Calculated properties

Compound  Symmetry  Case  Method  Result
AgCd3  P-6m2  -  r2SCAN  average volume per atom 20 Å^3/atom
ThSiTe  I4/mmm  -  r2SCAN+rVV10  shear elastic modulus 47 GPa; modulus of elasticity in tension 119 GPa
YFe4Ge2  P42/mnm  (100) surface  r2SCAN  WF 4.6 eV
chalcopyrite copper aluminium diselenide  -  -  HSE06  heat of formation -0.8 eV/atom
Sc5Ru4Pb  R-3m  (0001) surface  r2SCAN  WF 4.2 eV
V8Mn2Fe  C2/m  -  r2SCAN  average volume per atom 12 Å^3/atom
Zn4BeS5  I-4m2  -  r2SCAN  ρ 3.87 g/cm3; energy above the convex hull of competing phases 22 meV/atom; cohesion energy 3.45 eV/atom
SrCa4O5  R-3m  -  r2SCAN  net magnetization 0.0 μB per atom